| Crystal | Symmetry | Theory | Result |
|---|---|---|---|
| Rb₂K₆Au₂O | P-31m | r²SCAN | product of resistivity and electron mean free path along the least favourable axis 128 ×10⁻¹⁶ Ω m² |
| CaZn₃Ga₂ | C2/m | r²SCAN | product of resistivity and electron mean free path along the least favourable axis 30.3 ×10⁻¹⁶ Ω m² |
| ZrZn₁₁Al | C2/m | r²SCAN | product of resistivity and electron mean free path along the least favourable axis 21.4 ×10⁻¹⁶ Ω m² |
| Nb₆VMo | I4/mmm | r²SCAN | product of resistivity and electron mean free path along the least favourable axis 8.53 ×10⁻¹⁶ Ω m²; current spin polarization 16 % |
| Y₂ZnIn₂ | C2/m | r²SCAN | product of resistivity and electron mean free path along the least favourable axis 30.1 ×10⁻¹⁶ Ω m²; current spin polarization 12 % |
| SrZnIn₃ | Cmcm | r²SCAN | product of resistivity and electron mean free path along the least favourable axis 42.3 ×10⁻¹⁶ Ω m² |
| Ca₈PdAg₂ | Cm | r²SCAN | product of resistivity and electron mean free path along the least favourable axis 33.8 ×10⁻¹⁶ Ω m² |
| La3Ge | Pnma | r²SCAN | product of resistivity and electron mean free path along the least favourable axis 73.1 ×10⁻¹⁶ Ω m²; current spin polarization 21 % |
| TiFeSn | Pnma | r²SCAN | product of resistivity and electron mean free path along the least favourable axis 41.2 ×10⁻¹⁶ Ω m² |
| Cu₆AlSi | Pmm2 | r²SCAN | product of resistivity and electron mean free path along the least favourable axis 10.9 ×10⁻¹⁶ Ω m² |
| AsTe₅ | Cmmm | r2SCAN+rVV10 | product of resistivity and electron mean free path along the least favourable axis 23.6 ×10⁻¹⁶ Ω m² |
| Sc₂Fe₃Rh | P6₃/mmc | r²SCAN | product of resistivity and electron mean free path along the least favourable axis 23.9 ×10⁻¹⁶ Ω m²; current spin polarization 30 % |